{"formula": "BaSr2SnO", "sg": "P4/mmm, tetragonal", "xc": "r2SCAN", "volume [Å³ per atom]": 29.2}
{"formula": "Ta4Au", "sg": "Fmmm, orthorhombic", "case": "-2% equibiaxial strain in (010)", "xc": "PET-OMAD-S (machine-learned potential)", "lowest optical phonon at the zone centre (negative if imaginary) [cm⁻¹]": 28.72}
{"formula": "NaScCuAgCl6", "sg": "R3, rhombohedral", "xc": "BEEF-vdW", "remark": "doubtful", "hole mass (harmonic mean over directions) [m_e]": 4.638}
{"formula": "TiWTaC3", "sg": "Imm2", "xc": "PBEsol", "volume [Å³ per atom]": 10.3}
{"formula": "La6As2SbBi3", "sg": "C2/m, monoclinic", "xc": "PET-MAD-S 1.6 (machine-learned potential)", "formation energy [eV per atom]": -1.48}
{"formula": "Al3BN2As2", "sg": "Cm, monoclinic", "xc": "PBEsol", "lowest optical phonon at the zone centre (negative if imaginary) [cm⁻¹]": 87.17}
{"formula": "AgMg2AlTe4", "sg": "I-42m, tetragonal", "case": "P = 1.5 GPa", "xc": "PBEsol", "remark": "without LO-TO splitting", "highest zone-center phonon [cm⁻¹]": 316}
{"formula": "NbWAu8", "sg": "Cmmm, orthorhombic", "xc": "r2SCAN", "density [g/cm³]": 17.83, "mean distance to the nearest neighbour [Å]": 2.862, "lattice constant a [Å]": 4.071, "lattice constant b [Å]": 20.80, "lattice constant c [Å]": 4.073, "mean distance from the Nb site to its 12 nearest neighbours [Å]": 2.860}
{"formula": "CaLiScIn", "sg": "F-43m, cubic", "xc": "r2SCAN", "lattice constant a [Å]": 7.343, "density [g/cm³]": 3.470, "mean distance to the nearest neighbour [Å]": 3.179}
{"formula": "Rb2MnI4", "sg": "I4/mmm, tetragonal", "case": "-2.25% biaxial strain in (001), no Poisson relaxation", "xc": "HSE06", "mean distance to the nearest neighbour [Å]": 3.093, "shortest distance from Rb to its first shell of neighbours [Å]": 3.630, "longest distance from Rb to its first shell of neighbours [Å]": 4.053}
{"formula": "MoIr", "sg": "P4/mmm, tetragonal", "xc": "LDA", "formation energy [eV per atom]": -0.32}
{"formula": "BaSr2MgTe4", "sg": "P2/m, monoclinic", "xc": "PBEsol", "electron effective mass [electron masses]": 0.17}
{"formula": "Sc2TiGaC", "sg": "P4/mmm", "xc": "PET-OMat-S (machine-learned potential)", "elastic constant C44 [GPa]": 84.67, "Poisson's ratio (Hill average)": 0.188, "longitudinal speed of sound in a polycrystal [km/s]": 7.284, "transverse speed of sound in a polycrystal [km/s]": 4.514, "elastic Debye temperature [K]": 579.4}
{"formula": "HfZrN2O", "sg": "I4mm, tetragonal", "case": "P = 12 GPa", "xc": "HSE06", "calculated smallest direct gap [eV]": 3.326}
{"formula": "Ba2ZrTiO6", "sg": "Fm-3m, cubic", "xc": "r2SCAN", "formation energy [eV per atom]": -3.51}
{"formula": "Zr4CN3", "sg": "Pmmm, orthorhombic", "xc": "PBEsol", "remark": "without LO-TO splitting", "highest zone-center phonon [cm⁻¹]": 582}